tetragonal CaCoSb$_{2}$ [P4/nmm], at 4 GPa
functional: HSE06
net spin moment: 0.45 Bohr magnetons per atom

trigonal Rh$_{5}$Co [P$\bar{3}$m1]
functional: optPBE-vdW
enthalpy of formation: 0.03 eV per atom